Calculated properties

Within SevenNet-0 (machine-learned potential), tetragonal CsAgCdTe₂ (I4̄m2) is found to have a formation energy from the elements of -0.63 eV/atom.